monoclinic AlCo2CuO4 in C2/m (-0.75% biaxial strain in the (001) plane) was studied in DFT (PBEsol), where its longest Al bond length in the first coordination shell equals 1.851 Å and its lattice strain Δd/d0 of the (001) planes equals 0.784 %.

orthorhombic ordered AlP0.25As0.75 in Amm2 (-1.6% biaxial strain in the (001) plane) was studied in DFT (PBEsol), where its longest Al bond length in the first coordination shell equals 2.452 Å and its lattice strain Δd/d0 of the (001) planes equals 1.597 %.

Within r2SCAN meta-GGA, orthorhombic ordered In0.8Al0.2P0.4Sb0.6 in Imm2 (-0.5% biaxial strain in the (001) plane) is found to have a longest Al bond length in the first coordination shell of 2.662 Å and a lattice strain Δd/d0 of the (001) planes of 0.528 %.

orthorhombic Al2Mo3Nb3 in Pmm2 (+0.8% uniaxial strain along [100]) was studied in r2SCAN meta-GGA, where its longest Al bond length in the first coordination shell equals 2.856 Å and its average transverse strain equals -0.190 %.

Within DFT (PBEsol), Al2PAs in Cm (+0.5% uniaxial strain along [100]) is found to have a longest Al bond length in the first coordination shell of 2.459 Å and an average transverse strain of -0.113 %.

Within DFT (PBE), orthorhombic ordered In0.75Al0.25P in Amm2 (+1% uniaxial strain along [010]) is found to have a longest Al bond length in the first coordination shell of 2.457 Å and an average transverse strain of -0.267 %.

orthorhombic Al2InAs3 in C222 was studied in DFT (PBEsol), where its longest Al bond length in the first coordination shell equals 2.483 Å.

Within DFT (PBEsol), InGaAl4N6 in Cm (-0.75% uniaxial strain along [100]) is found to have a longest Al bond length in the first coordination shell of 1.960 Å and an average transverse strain of 0.197 %.

Within r2SCAN meta-GGA, orthorhombic Al3Ni2Pt in Fmm2 (-2.4% uniaxial strain along [100]) is found to have a longest Al bond length in the first coordination shell of 2.472 Å and an average transverse strain of 0.656 %.

Within DFT (PBE), AlSb in Pmmn (+0.8% biaxial strain in the (100) plane) is found to have a longest Al bond length in the first coordination shell of 2.912 Å and a lattice strain Δd/d0 of the (100) planes of -0.829 %.

Within DFT (PBEsol), monoclinic AlGa5N6 in Cm (+0.8% biaxial strain in the (010) plane) is found to have a longest Al bond length in the first coordination shell of 1.908 Å and a lattice strain Δd/d0 of the (010) planes of -0.426 %.

monoclinic Al5In2 in C2/m (-0.5% biaxial strain in the (100) plane) was studied in DFT-LDA, where its longest Al bond length in the first coordination shell equals 3.187 Å and its lattice strain Δd/d0 of the (100) planes equals 0.638 %.

monoclinic AlB7N6P2 in Pm (at 0.5 GPa) was studied in PBE+D3(BJ), where its longest Al bond length in the first coordination shell equals 2.717 Å and its relative volume variation equals -1.856 %.

orthorhombic Al2B2N3P in Pmm2 was studied in rev-vdW-DF2, where its longest Al bond length in the first coordination shell equals 1.950 Å.

Ti2WAl5 in Pmm2 was studied in DFT (PBEsol), where its longest Al bond length in the first coordination shell equals 2.946 Å.

Within DFT (PBEsol), monoclinic Al7N2P3As2 in Cm (at 3 GPa) is found to have a longest Al bond length in the first coordination shell of 2.389 Å and a relative volume variation of -2.886 %.

orthorhombic AlB5N6 in Amm2 was studied in rev-vdW-DF2, where its longest Al bond length in the first coordination shell equals 1.725 Å.

Within DFT (PBE), monoclinic ordered In0.25Ga0.5Al0.25Sb in Cm (+1% uniaxial strain along [100]) is found to have a longest Al bond length in the first coordination shell of 2.728 Å and an average transverse strain of -0.204 %.

Within DFT (PBEsol), Ti3Ni3Al2 in Pm (-1% biaxial strain in the (001) plane) is found to have a longest Al bond length in the first coordination shell of 3.113 Å and a lattice strain Δd/d0 of the (001) planes of 1.238 %.

Within DFT (PBEsol), orthorhombic Al2Zn3Ge3N8 in Cmm2 (+2.25% biaxial strain in the (001) plane) is found to have a longest Al bond length in the first coordination shell of 2.016 Å and a lattice strain Δd/d0 of the (001) planes of -3.064 %.

Within DFT (PBE), orthorhombic ordered Ga0.5Al0.5As0.5Sb0.5 in Pmm2 (-2% biaxial strain in the (001) plane) is found to have a longest Al bond length in the first coordination shell of 2.644 Å and a lattice strain Δd/d0 of the (001) planes of 1.774 %.

In2AlAs2Sb in Imm2 (+1.2% uniaxial strain along [001]) was studied in r2SCAN meta-GGA, where its longest Al bond length in the first coordination shell equals 2.658 Å and its average transverse strain equals -0.399 %.

monoclinic ordered Ga0.5Al0.5P in Cm (-1.2% uniaxial strain along [010]) was studied in r2SCAN meta-GGA, where its longest Al bond length in the first coordination shell equals 2.374 Å and its average transverse strain equals 0.260 %.

orthorhombic AlIn2P2Sb in Imm2 (-1% biaxial strain in the (001) plane) was studied in DFT (PBEsol), where its longest Al bond length in the first coordination shell equals 2.615 Å and its lattice strain Δd/d0 of the (001) planes equals 1.084 %.